amorphous mixed oxide of indium, gallium and zinc in the atomic proportions 5:1:3, O atom (neighbours Ga at 1.86 Å (which has 4 O), In at 2.10 Å (5 O), In at 2.27 Å (6 O); 2.73 Å from the defect) at an O vacancy (charge +2; the missing O was bonded to 1 In, 1 Ga and 2 Zn; nearest metals Zn at 2.0 Å, Zn at 2.3 Å, In at 2.6 Å, Ga at 2.9 Å and Ga at 3.2 Å), broadened by 1 eV, energy scale aligned to the experimental peak of ZnO by LAK with a full core hole on r²SCAN geometries (remark: such values missed their lab check; a learned potential made the glass; includes a lasting rearrangement of the glass) -> O K-edge XANES onset energy at σ = 0.25 Mb 531.45 eV, O K-edge XAS centroid (528–548 eV) 538.13 eV, 1st peak energy in O K-XANES (of 4 peaks) 533.4 eV, position of the 2nd of 4 oxygen K-edge absorption peaks 537.1 eV, oxygen K-edge NEXAFS peak position (3rd peak out of 4) 539.3 eV, energy position of peak 4 of 4 in the O K-edge X-ray absorption near-edge structure 545.9 eV
amorphous mixed oxide of indium, gallium and zinc in the atomic proportions 1:3:2, Zn atom (neighbours O at 1.96, 1.96, 2.11 and 2.28 Å; nearest metal Zn at 2.74 Å; 1.66 Å from the defect) at an O vacancy (charge +1; the missing O was bonded to 1 In, 1 Ga and 1 Zn; nearest metals Zn at 1.7 Å, Ga at 1.9 Å, In at 2.6 Å, Ga at 3.0 Å and Ga at 3.0 Å) by HSE06 on r²SCAN geometries (remark: a learned potential made the glass; this form is never the stable one in HSE06) -> N_s↑ − N_s↓ in the atom's PAW sphere 0.033 electrons, atomic p spin population (PAW sphere) 0.027 electrons, spin-up minus spin-down d occupation in the atom's PAW sphere 0.007 electrons
elemental silicon, substitutional Co (Co_Si), charge -2, spin 3/2, about Td symmetry, nucleus: Co with 4 Si at 2.31 Å, part of the defect and with the most spin by DD-PBE0 on HSE06 geometries (remark: transition-metal guests' couplings missed their lab check; sensitive to the k-mesh; the orbital term is left out, and may be large) -> ⁵⁹Co isotropic hyperfine parameter a -47.9 MHz, anisotropic ⁵⁹Co hyperfine parameter b (A∥ = a + 2b) 0.00 MHz
anion dissociation (AlCl2(NSi2H6)⁻ → AlCl(NSi2H6)⁻ + Cl, gas phase) by ωB97M-V//ωB97X-D3(BJ) (remark: not checked against measurements) -> dissociation energy at 0 K 3.88 eV
TiAlN2 [I41/amd], Mo dopant on an Al site (Mo_Al), ordered alloy by PBEsol on r²SCAN geometries (remark: not checked against measurements) -> dissolution energy of Mo with elemental bulk Mo and Al as reference states 0.88 eV
gaseous GeI2, name: diiodogermylene by PBE0-D3(BJ)//ωB97X-D3(BJ) -> vertical ionization energy 8.87 eV
amorphous Ga-Zn oxide (Ga:Zn = 1:2), Zn atom (bonded to 4 O; 3.48 Å from the defect) at an O vacancy holding one H (charge -1; as H on metal; the missing O was bonded to 4 Zn; nearest metals Zn at 1.6 Å, Zn at 1.8 Å, Zn at 1.9 Å, Zn at 2.1 Å and Zn at 2.9 Å) by DFT (r2SCAN) (remark: such values missed their lab check; a learned potential made the glass; it may ionize in a larger cell; metals trap two of the electrons, and in HSE06 such forms are almost never as stable as charge +1) -> zinc-67 quadrupolar coupling C_Q 9.2 MHz, η_Q 0.53
alpha-quartz SiO2 [P3221], As on Si's site next to F on O's site, charge 0, C1 symmetry, local vibrational mode: the only one, mainly a stretch of Si-F, in a phonon gap by PBEsol at r²SCAN's lattice (remark: its lab check passed, but had no case like this) -> harmonic vibrational frequency 928 1/cm
O vacancy with added S near the amorphous SiO2/amorphous InGaZnO4 interface (model 2), within non-crystalline SiO2, 0.4 Å from interface no. 1 by DFT (r2SCAN) (remark: one site in one model; a metastable level in HSE06; includes a wider rearrangement of the stack; the same calculation in HSE06 missed its lab check) -> ε(+2/+1) − E_VBM, a-InGaZnO4 0.41 eV, ε(+1/0) − E_VBM, a-InGaZnO4 0.07 eV
argutite (germanium oxide), P dopant on a Ge site (P_Ge), charge state +1 by hybrid DFT (HSE06) -> on-site force constant of P along the softest direction 22.4 eV/Å², intermediate principal on-site spring constant k_mid of phosphorus 33.2 eV/Å², on-site IFC of P (stiffest axis) 41.8 eV/Å²
Fd-3m Si with [Ga_Si] = 1.5×10²¹ cm⁻³ (3.12% of lattice sites), periodic neutral impurities, r2SCAN lattice of the undoped host, spin-orbit coupling neglected by TASK on r²SCAN geometries (remark: not checked against measurements) -> distance of E_F below the VB edge 0.413 eV, height of the conduction-band minimum (CBM) above the Fermi energy 1.329 eV
Ru(0001), with a quarter layer of O in hcp hollows (2×2), after adsorbing 11.9 F per nm², reaction HF(g) → F(surface) + 1/2 H2(g), 1.01 nm² cell by rev-vdW-DF2//r²SCAN+rVV10 (remark: r2SCAN+rVV10 missed its lab check; a rebuilt layer, which a real surface needn't reach) -> ΔE_r averaged over coverage from 0 to this value 0.14 eV
CNH* dissociation into NH* and C* on the Al-terminated RuAl(100) surface by optB88-vdW//rev-vdW-DF2 (remark: the same calculation in rev-vdW-DF2 missed its lab check) -> activation barrier relative to the adsorbed reactant 1.14 eV
In-Zn-O in the amorphous phase (In:Zn at. ratio 1:5), Zn atom (bonded to 4 O; 2.71 Å from the defect) at interstitial H (charge -1; as a hydroxyl; nearest metals Zn at 2.3 Å, Zn at 2.3 Å, Zn at 2.6 Å, Zn at 2.7 Å and Zn at 2.9 Å) by LAK on r²SCAN geometries (remark: such values missed their lab check; a learned potential made the glass; it may ionize in a larger cell; metals trap two of the electrons, and in HSE06 such forms are almost never as stable as charge +1) -> zinc-67 quadrupolar coupling C_Q -17.8 MHz
Ga-Zn-O in the amorphous phase (Ga:Zn at. ratio 5:1), H atom (of a hydroxyl; nearest O at 0.969 and 2.11 Å; its O has Zn at 1.98 Å (which has 5 O), Ga at 2.11 Å (5 O), Ga at 2.18 Å (5 O)) at interstitial H (charge +1; as a hydroxyl; nearest metals Ga at 2.4 Å, Zn at 2.4 Å, Ga at 2.6 Å, Ga at 3.1 Å and Ga at 3.2 Å) by DFT (r2SCAN) (remark: such values missed their lab check, which had only other elements; a learned potential made the glass) -> C_Q(²H) 0.287 MHz, η_Q 0.04
initially clean Ir(100) after adsorption of 3.4 H atoms per nm², reaction 1/2 H2(g) → H(surface), 1.18 nm² surface cell by RPBE//r²SCAN+rVV10 (remark: r2SCAN+rVV10 missed its lab check) -> ΔE_r averaged over coverage from 0 to this value -0.52 eV, mean differential reaction energy over the coverage step from 0.9 per nm² to this coverage -0.53 eV
amorphous InGaZnO4 with a low mass density of 4.75 g cm⁻³, O atom (bonded to 2 In and 1 Zn; 2.78 Å from the defect) at an O vacancy holding two H (charge 0; as two H on metals; the missing O was bonded to 2 In, 1 Ga and 1 Zn; nearest metals Zn at 2.0 Å, Ga at 2.4 Å, In at 2.5 Å, In at 2.5 Å and Ga at 3.3 Å) by DFT (r2SCAN) (remark: not checked against measurements; a learned potential made the glass; with the core hole its sign may differ) -> initial-state O 1s core-level binding energy shift relative to the O average in the defect-free film -0.53 eV, initial-state chemical shift of the O 1s XPS binding energy from the same atom's defect-free value 0.05 eV
HfF4(100), reaction Hf* + 4 F* + 2 Si(CH3)3(OCH3)(g) → Hf vacancy + HfF2(OCH3)2(g) + 2 SiF(CH3)3(g) at a top Hf atom (originally bonded to 6 F), 1.52 nm² cell by HSE06-D3(BJ)//r²SCAN+rVV10 (remark: r2SCAN+rVV10 missed its lab check on which materials etch) -> net reaction energy per atom removed 2.92 eV
amorphous Al2O3 surface with OH at an areal density of 7.2 nm⁻², O atom (in a molecule with no bond to the surface; bonded to H and O; accepting an H bond from O, donating an H bond to O; one of 2 alike) of intact adsorbed H2O2, 0.90 nm⁻² coverage by r²SCAN on r²SCAN+rVV10 geometries (remark: one small patch, and a learned potential made the glass; the surface is metastable, as it has a lower form) -> ground-state QTAIM charge of O -0.71 e
gas-phase reaction AlMe2(tBu) → AlHMe2 + Me2C=CH2 by transition-state theory on r²SCAN-D4//PBE0-D3(BJ) (remark: not checked against measurements) -> log10 k∞ (s⁻¹) at 200 °C -0.2, log10 k∞ (s⁻¹) at 300 °C 2.0, log10 k∞ (s⁻¹) at 400 °C 3.6
t-Hf0.5Zr0.5O2 (001) slab in vacuum (P42/nmc, 6 cation layers), hkl relative to a 3.6 Å × 3.6 Å × 5.2 Å cell, alternating Hf and Zr cation planes, unpassivated by r²SCAN+rVV10 (remark: not checked against measurements) -> mean cation Bader charge Q_B in cation layer 1 from the surface, averaged over the upper and lower faces 2.60 e, mean cation Bader charge Q_B in cation layer 2 from the surface, averaged over the upper and lower faces 2.66 e, mean cation Bader charge Q_B in cation layer 3 from the surface, averaged over the upper and lower faces 2.67 e
additional O atom in a-Mo2C, in one cell, at the most stable site, with nearby atoms Mo 2.06, Mo 2.08, Mo 2.16, Mo 2.21, Mo 2.37 Å away, without zero-point energy by PBEsol on rescaled r²SCAN geometries (remark: not checked against measurements; a learned potential made the glass) -> energy of solution per solute atom at the most favorable site with respect to gas-phase triplet O2 -2.63 eV
In-Zn-O in the amorphous phase (In:Zn at. ratio 1:3), Zn atom (with a share of the trapped electrons; neighbours O at 2.01, 2.01 and 2.12 Å; nearest metal Zn at 2.44 Å; 4.29 Å from the defect) at interstitial H (charge -1; as a hydroxyl; nearest metals Zn at 2.2 Å, Zn at 2.4 Å, Zn at 2.4 Å, In at 2.6 Å and Zn at 2.7 Å) by DFT (r2SCAN) (remark: such values missed their lab check; a learned potential made the glass; it may ionize in a larger cell; metals trap two of the electrons, and in HSE06 such forms are almost never as stable as charge +1; includes a lasting rearrangement of the glass) -> zinc-67 quadrupolar coupling C_Q -18.5 MHz, η_Q 0.23
O interstitial in 1:1:2 (In:Ga:Zn) amorphous In-Ga-Zn oxide, at a site where it rests at charge 0 as a peroxide ion, with O bonded to Ga at 1.97 Å, Ga at 2.05 Å, and O bonded to Ga at 1.92 Å, Zn at 1.95 Å, Fermi level at the conduction band minimum, against ½O2 by hybrid DFT (HSE06) (remark: a learned potential made the glass; not checked against measurements, and a related check on crystals missed; a single hole may be bound too weakly; one site in one model; includes a lasting rearrangement of the glass) -> defect formation energy, q = -1 0.47 eV